Calculated properties

Q: What does r2SCAN+rVV10 give for adsorbed CO on 4H-SiC(000-1):H with every surface C site bearing one H (molecularly adsorbed at 1.02 per nm²)?
A: The substrate deformation energy E_def,sub is 0.00 eV, the deformation energy of the adsorbate is 0.00 eV, the interaction energy between the deformed adsorbate and the deformed surface is -0.10 eV, the nonlocal dispersion component of E_ads is -0.08 eV, the zero-point energy change upon adsorption (ΔZPE) is 0.01 eV and the harmonic wavenumber of the highest-frequency adsorbate mode is 2187 1/cm.

Q: What does r2SCAN+rVV10 give for SiH2I2 adsorbed on silicon (100)-(2×1) with one NH2 and one H on every dimer, the NH2 groups lined up on the same side of the row (molecularly adsorbed at 0.85 per nm²) (remark: at best metastable, as a reacted form is lower in r2SCAN+rVV10)?
A: The substrate deformation energy E_def,sub is 0.26 eV, the deformation energy of the adsorbate is 0.80 eV, the interaction energy between the deformed adsorbate and the deformed surface is -1.63 eV, the nonlocal dispersion component of E_ads is -0.33 eV, the zero-point energy change upon adsorption (ΔZPE) is 0.03 eV and the harmonic wavenumber of the highest-frequency adsorbate mode is 2241 1/cm.

Task: estimate the r2SCAN+rVV10 result for SnCl4 adsorbed on bare monoclinic HfO2(-111) (coverage 0.76 per nm², intact).
Answer: substrate deformation energy E_def,sub 1.35 eV, deformation energy of the adsorbate 1.85 eV, interaction energy between the deformed adsorbate and the deformed surface -6.05 eV, nonlocal dispersion component of E_ads -0.63 eV, zero-point energy change upon adsorption (ΔZPE) 0.03 eV and harmonic wavenumber of the highest-frequency adsorbate mode 387 1/cm

Task: estimate the r2SCAN+rVV10 result for ZrCl4 adsorbate on the clean (0001) surface of rhenium (molecularly adsorbed at 0.95 per nm²).
Answer: substrate deformation energy E_def,sub 0.29 eV, deformation energy of the adsorbate 2.78 eV, interaction energy between the deformed adsorbate and the deformed surface -5.94 eV, nonlocal dispersion component of E_ads -0.90 eV, zero-point energy change upon adsorption (ΔZPE) 0.01 eV and harmonic wavenumber of the highest-frequency adsorbate mode 302 1/cm

Task: estimate the r2SCAN+rVV10 result for AlEt3 adsorbed on bare MgO(100) (molecularly adsorbed at 0.71 per nm²).
Answer: substrate deformation energy E_def,sub 0.41 eV, deformation energy of the adsorbate 0.68 eV, interaction energy between the deformed adsorbate and the deformed surface -3.19 eV and nonlocal dispersion component of E_ads -0.51 eV

Task: estimate the r2SCAN+rVV10 result for Pt(MeCp)Me3 adsorbed on bare Cu2O(111) (molecularly adsorbed at 0.81 per nm²) (remark: partly dissociated, with a bond stretched by over 18%).
Answer: substrate deformation energy E_def,sub 0.69 eV, deformation energy of the adsorbate 2.39 eV, interaction energy between the deformed adsorbate and the deformed surface -4.75 eV and nonlocal dispersion component of E_ads -0.80 eV

Q: What does r2SCAN+rVV10 give for W(NtBu)2(NMe2)2 adsorbed on bare In0.5Ga0.5As(110) (coverage 0.51 per nm², intact) (remark: the alloy is an ordered stand-in)?
A: The substrate deformation energy E_def,sub is 0.18 eV, the deformation energy of the adsorbate is 0.44 eV, the interaction energy between the deformed adsorbate and the deformed surface is -2.10 eV and the nonlocal dispersion component of E_ads is -0.81 eV.

Task: estimate the r2SCAN+rVV10 result for NH2 on F-terminated TiN(111), with a full F layer occupying the next N layer's sites (molecularly adsorbed at 1.08 per nm²) (remark: an idealized termination; a bond of the surface opens).
Answer: substrate deformation energy E_def,sub 2.49 eV, deformation energy of the adsorbate 0.01 eV, interaction energy between the deformed adsorbate and the deformed surface -4.58 eV, nonlocal dispersion component of E_ads -0.19 eV, zero-point energy change upon adsorption (ΔZPE) 0.16 eV and harmonic wavenumber of the highest-frequency adsorbate mode 3450 1/cm